Computed values

MgAl₂O₄(110)/tetragonal BaTiO₃(110) junction by r²SCAN+rVV10 with HSE06 band edges -> valence band offset Ev(film) − Ev(substrate) -0.533 eV, conduction band offset Ec(film) − Ec(substrate) 3.45 eV
Aea2 Si2CN4(100) on Fm-3m Cs2SnCl6(100) by r²SCAN+rVV10 with HSE06 band edges -> valence band offset Ev(film) − Ev(substrate) 1.72 eV, conduction band offset Ec(film) − Ec(substrate) 3.57 eV
Pm-3m KMgF3(110) on F-43m GaAs(110), fit 2 by r²SCAN+rVV10 with HSE06 band edges -> valence band offset Ev(film) − Ev(substrate) -6.71 eV, conduction band offset Ec(film) − Ec(substrate) 1.78 eV
BaS(100)/CdZnTe₂(100) [zincblende (110)] junction, coincidence cell 2 by r²SCAN+rVV10 with HSE06 band edges -> valence band offset Ev(film) − Ev(substrate) -1.27 eV, conduction band offset Ec(film) − Ec(substrate) 0.264 eV
cubic ZnS(110)/MgF₂(110) junction by r²SCAN+rVV10 with HSE06 band edges -> valence band offset Ev(film) − Ev(substrate) 4.56 eV, conduction band offset Ec(film) − Ec(substrate) -1.66 eV
SrHCl(001)/BaSnO₃(110) junction, coincidence cell 3 by r²SCAN+rVV10 with HSE06 band edges -> valence band offset Ev(film) − Ev(substrate) 1.57 eV, conduction band offset Ec(film) − Ec(substrate) 4.03 eV
R-3m Ba3V2O8(01-12) on R-3m Ba3Nb2O8(01-12), fit 2 by r²SCAN+rVV10 with HSE06 band edges -> valence band offset Ev(film) − Ev(substrate) -0.127 eV, conduction band offset Ec(film) − Ec(substrate) -0.975 eV
AlN(10-10)/MgF₂(110) junction by r²SCAN+rVV10 with HSE06 band edges -> valence band offset Ev(film) − Ev(substrate) 4.15 eV, conduction band offset Ec(film) − Ec(substrate) 0.166 eV
I-42d SiO2(110) on R-3m SrNiF6(10-10) by r²SCAN+rVV10 with HSE06 band edges -> valence band offset Ev(film) − Ev(substrate) 0.953 eV, conduction band offset Ec(film) − Ec(substrate) 4.94 eV
tetragonal ZrO₂(100)/Ge(111) junction, coincidence cell 2 by r²SCAN+rVV10 with HSE06 band edges -> valence band offset Ev(film) − Ev(substrate) -4.43 eV, conduction band offset Ec(film) − Ec(substrate) 0.589 eV; vs experimental value: the interface of Ge with ZrO2: valence band offset = 3.36 eV (in size, XPS), conduction band offset = 1.79 eV (ZrO2's edge is the higher, film, oxide grown by PLD, XPS)
KMgF₃(100)/Al₄C₃(0001) junction by r²SCAN+rVV10 with HSE06 band edges -> valence band offset Ev(film) − Ev(substrate) -5.62 eV, conduction band offset Ec(film) − Ec(substrate) 2.03 eV
F-43m BeS(110) on R3m InGaZnO4(11-20) by r²SCAN+rVV10 with HSE06 band edges -> valence band offset Ev(film) − Ev(substrate) 1.41 eV, conduction band offset Ec(film) − Ec(substrate) 2.50 eV
YN(100)/monoclinic HfO₂(10-1) junction by r²SCAN+rVV10 with HSE06 band edges -> valence band offset Ev(film) − Ev(substrate) 2.49 eV, conduction band offset Ec(film) − Ec(substrate) -2.11 eV
GaAs(110)/Ca₂SnO₄(101) junction by r²SCAN+rVV10 with HSE06 band edges -> valence band offset Ev(film) − Ev(substrate) 2.83 eV, conduction band offset Ec(film) − Ec(substrate) -0.343 eV
LaScO₃(100)/AlInP₂(112) [zincblende (110)] junction by r²SCAN+rVV10 with HSE06 band edges -> valence band offset Ev(film) − Ev(substrate) -2.53 eV, conduction band offset Ec(film) − Ec(substrate) 1.12 eV
SrTiO₃(100)/BaZrO₃(100) junction by r²SCAN+rVV10 with HSE06 band edges -> valence band offset Ev(film) − Ev(substrate) 0.573 eV, conduction band offset Ec(film) − Ec(substrate) -0.771 eV
monoclinic HfO₂(11-1)/AgCd₂GaS₄(100) junction, coincidence cell 2 by r²SCAN+rVV10 with HSE06 band edges -> valence band offset Ev(film) − Ev(substrate) -1.95 eV, conduction band offset Ec(film) − Ec(substrate) 1.49 eV
Ag₂BaSnS₄(001)/Rb₂PbCl₆(100) junction by r²SCAN+rVV10 with HSE06 band edges -> valence band offset Ev(film) − Ev(substrate) 2.01 eV, conduction band offset Ec(film) − Ec(substrate) 1.05 eV
CaSe(100)/cubic GeTe(100) junction by r²SCAN+rVV10 with HSE06 band edges -> valence band offset Ev(film) − Ev(substrate) -1.62 eV, conduction band offset Ec(film) − Ec(substrate) 0.949 eV
NaCl(110)/Se(10-10) junction by r²SCAN+rVV10 with HSE06 band edges -> valence band offset Ev(film) − Ev(substrate) -2.23 eV, conduction band offset Ec(film) − Ec(substrate) 2.88 eV
LiI(100)/InGaAs₂(001) [zincblende (100)] junction, coincidence cell 2 by r²SCAN+rVV10 with HSE06 band edges -> valence band offset Ev(film) − Ev(substrate) -1.99 eV, conduction band offset Ec(film) − Ec(substrate) 2.42 eV
R-3m RbErO2(10-14) on P21/m PbTi3O7(001) by r²SCAN+rVV10 with HSE06 band edges (remark: 4f levels left out) -> valence band offset Ev(film) − Ev(substrate) -0.966 eV, conduction band offset Ec(film) − Ec(substrate) 0.837 eV
NaMgF₃(010)/CaP(10-10) junction, coincidence cell 2 by r²SCAN+rVV10 with HSE06 band edges -> valence band offset Ev(film) − Ev(substrate) -7.36 eV, conduction band offset Ec(film) − Ec(substrate) 1.23 eV
TiO₂(101) (P4₂/mnm)/hexagonal MoS₂(0001) junction by r²SCAN+rVV10 with HSE06 band edges -> valence band offset Ev(film) − Ev(substrate) -1.48 eV, conduction band offset Ec(film) − Ec(substrate) 0.453 eV